{"compound": "low-density a-InGaZnO₄ (ρ = 5.53 g/cm³)", "system": "O atom (bonded to 3 In; 1.82 Å from the defect) at an O vacancy holding two H (charge +2; as one H on metal and a hydroxyl; the missing O was bonded to 3 In and 1 Ga; nearest metals Ga at 1.9 Å, In at 2.3 Å, In at 2.4 Å, In at 2.6 Å and In at 3.5 Å)", "method": "r2SCAN", "remark": "such values missed their lab check; a learned potential made the glass; includes a lasting rearrangement of the glass; the sign means little, as η is near 1", "oxygen-17 quadrupolar coupling C_Q [MHz]": 3.74, "EFG asymmetry parameter η": 0.94}